DFT-r2SCAN predicts that Ru on Hf's site in monoclinic HfO2 [P21/c] has a distance between Ru and its nearest neighbor O in the -4 charge state of 2.06 Å and an off-center displacement of Ru (charge state -4) of 0.55 Å.